We ran LDA on MgZnSSe in R3m and found that its heat of formation is -1.04 eV/atom. We ran PET-OMat-S (machine-learned potential) on Zr2Co2AsSb in No. 160 and found that its incompressibility is 128 GPa. When SrCuO2 in No. 123 (on the lattice of CaCuO2) is calculated with MACE-MPA-0 (machine-learned potential), the elastic modulus C44 is 82.78 GPa, the VRH Poisson's ratio is 0.287, the v_L (polycrystal) is 7.159 km s⁻¹, the speed of sound (shear waves, polycrystal) is 3.912 km s⁻¹ and the θ_D from the mean sound velocity is 565.8 K. When Ru4Ir in No. 164 (-1% uniaxial strain along [0001]) is calculated with PBE, the a is 2.734 Å, the lattice parameter c is 21.37 Å, the mass per unit volume is 14.31 g/cm^3, the average nearest-neighbour interatomic distance is 2.644 Å, the minimum first-shell distance around Ir is 2.671 Å and the maximum first-shell Ir–neighbour separation r_max is 2.740 Å.